Calculations on a native carbon interstitial ($\mathrm{C_{i}}$) in beta-SiC (3C polytype, charge 0, spin 1, about D2d symmetry, nucleus: Si with 4 C at 1.87 to 1.89 Å, 7.33 Å from the atom with the most spin, mean of 8 alike) with HSE06 (remark: the isotropic part lacks core polarization) yield a ²⁹Si HFC A$_{xx}$ (principal value of smallest magnitude) of -3.45 MHz, a median-magnitude eigenvalue of A(²⁹Si) of -3.46 MHz and a ²⁹Si A-tensor eigenvalue of greatest magnitude of -3.66 MHz.